Q: What does HSE06 hybrid DFT give for an O vacancy with added 2 F near the interface of amorphous HfO2 on amorphous InGa3Zn2O8 (1.0 Å into the amorphous HfO2 from interface 1) (remark: one site in one model; this method missed its lab check)?
A: The transition level above valence band of amorphous InGa3Zn2O8 (+2/0) is 1.04 eV.

Q: What does HISS give for an O vacancy with added 2 H near the interface of amorphous Al2O3 on amorphous InGa3Zn2O8 (0.7 Å into the amorphous Al2O3 from interface 1) (remark: one site in one model; one charge is only metastable; the passivant doesn't stay bonded at the defect; includes a wider rearrangement of the stack; an unsure charge correction; the same calculation in HSE06 missed its lab check)?
A: The transition level above valence band of amorphous InGa3Zn2O8 (+4/+2) is 4.16 eV and the transition level above valence band of amorphous InGa3Zn2O8 (+4/0) is 3.98 eV.